First-principles data

compound & space group & system & method & result \\
\hline
RbBaSrPt & P3m1, trigonal & - & r2SCAN+rVV10 & net magnetization 0.00 Bohr magnetons per atom \\
AlN: AlN with 1 C added, and 1 Al and 2 N removed, in charge state +1, structure 1b06cb & - & - & our DFT code (PBEsol) & E − E_start 0.78 eV \\
WS2 grown at 650 °C (anion share 0.3) with Nb at a doping level of 10^20.7 cm⁻³ & - & - & VASP (PBEsol) & common logarithm of the number of holes per cubic centimeter 20.70; acceptor level measured from the valence-band edge 0.110 eV; supersaturation Δμ 0.262 eV \\
BaTeI & Immm, orthorhombic & - & rev-vdW-DF2 & volume per atom 43.8 Å3/atom \\
Pt2Ge & Pnma, orthorhombic & - & r2SCAN & formation enthalpy -0.35 eV per atom \\
Li2Ta3WO12(1 0 0) & Cmm2, orthorhombic & - & r2SCAN & E_vac − E_F 7.98 eV \\
ScAlCO(10-10) & P63mc, hexagonal & - & band alignment in G0W0 (on r2SCAN's bands) & G₀W₀ ionisation potential (IP) 4.83 eV; G0W0 electron affinity of the most stable surface 2.26 eV \\
CaScSi & Pnma & - & r2SCAN & formation enthalpy -0.56 eV per atom \\
ThAlCN & Cmcm & - & r2SCAN+rVV10 & net magnetization 0.00 Bohr magnetons per atom \\
TlMgCl3 & Pnma, orthorhombic & - & r2SCAN+rVV10 & formation enthalpy -1.83 eV per atom \\
SrGaSiH & P3m1, trigonal & - & r2SCAN & theoretical density 4.13 g/cc; signed distance to the hull of all other phases (positive above) -18 meV/atom; atomisation energy per atom 3.42 eV per atom \\
RaPtSi(1 0 0) & P21/c, monoclinic & - & r2SCAN & γ_surf 0.45 J m⁻² \\
HfAgGa & P-6m2, hexagonal & - & r2SCAN & calculated E_gap 0.00 eV \\
PbLa2S3F2 & P4/nmm, tetragonal & - & r2SCAN & formation enthalpy -2.74 eV per atom \\
Nb2WO6(SeO4)2 & C2, monoclinic & - & HSE06+D3 & volume per atom 14.2 Å3/atom \\
Rb3GdO3 & C2/m & - & r2SCAN & calculated smallest direct gap 2.41 eV \\
AgGaGeS4 & I-4 & - & r2SCAN+rVV10 & net magnetization 0.00 Bohr magnetons per atom \\
Pt3Sn/Re/Ir(111) at 150 °C & - & - & RPBE & lowest exchange energy E_ex with the second layer 1.61 eV \\
Mg2OsSi3 & P63/mmc & - & r2SCAN & volume per atom 14.7 Å3/atom \\
Rb9I7 & Fm-3m, cubic & - & r2SCAN+rVV10 & theoretical density 3.26 g/cc; signed distance to the hull of all other phases (positive above) 96 meV/atom; atomisation energy per atom 2.50 eV per atom \\
CsTh3As4(0001) & R-3m, rhombohedral & another cut & r2SCAN & γ_surf 0.70 J m⁻² \\
Zn-based ZIF with Cl at ring position 2 and N at ring positions 4 and 5 & - & - & our DFT code (rVV10) & volumetric elastic modulus 9.91 GPa; static dielectric constant 2.21; theoretical density 1.07 g/cc \\
LaMgAlS4 & Ama2, orthorhombic & - & r2SCAN & theoretical density 3.29 g/cc; signed distance to the hull of all other phases (positive above) 33 meV/atom; atomisation energy per atom 4.83 eV per atom \\
Ag2ZrCl6 & P-31m, trigonal & - & r2SCAN+rVV10 & net magnetization 0.00 Bohr magnetons per atom \\
ThIr2Si2 & P4/nmm, tetragonal & hydrogen interstitial defect & r2SCAN & binding energy of an extra hydrogen atom to the host lattice -0.20 eV; relaxation volume Ω_rel of an interstitial hydrogen atom 1.5 Å3; total magnetic moment of the cell with one extra H atom relative to the pristine cell 0.00 μB \\
LuIr2Ge2(0 0 1) & I4/mmm, tetragonal & another cut & r2SCAN+rVV10 & E_vac − E_F 3.07 eV \\
PtAgH & P63mc, hexagonal & - & r2SCAN & theoretical density 13.75 g/cc; signed distance to the hull of all other phases (positive above) 59 meV/atom; atomisation energy per atom 3.62 eV per atom; density of states at the Fermi energy 0.20 per eV per atom \\
Tl2SnCl6(1 1 1) & Fm-3m, cubic & against: GaAs & band alignment (HSE06, as a correction to r2SCAN+rVV10) & HSE06 CBO vs. GaAs -0.61 eV; HSE06 VBO for holes coming from GaAs 2.63 eV; minimum band offset relative to GaAs (HSE06) -0.61 eV \\
Sb in +0.5% strained Si(001) in the presence of H (Δμ = −0.28 eV) & - & - & r2SCAN & surface energy σ 0.603 J m⁻²; chemical potential Δμ at clearing -1.07 eV; distance from a phase boundary 0.11 eV; energy change on segregation -1.39 eV \\
YAcS3 & Pnma, orthorhombic & substitutional phosphorus impurity at the sulfur site & r2SCAN+rVV10 & room-temperature emission bandwidth 0.62 eV; Huang-Rhys factor of the defect 53.1 \\
LuSF & R-3m, rhombohedral & - & r2SCAN & net magnetization 0.00 Bohr magnetons per atom \\
ReOsSi3 & P-4c2, tetragonal & - & r2SCAN & theoretical density 10.68 g/cc; signed distance to the hull of all other phases (positive above) 185 meV/atom; atomisation energy per atom 6.17 eV per atom; density of states at the Fermi energy 0.71 per eV per atom \\